formula  space group  system  method  result
VRh deposited on H-terminated diamond(111)  -  -  r2SCAN meta-GGA  areal energy density of the interface 1.12 J/m2
ordered Ga0.5Al0.5PO4  C2  at 300 K  r2SCAN meta-GGA  percent of heat-carrying phonon scattering due to four-phonon processes 14; percentage of lattice thermal conductivity from wave-like tunnelling 6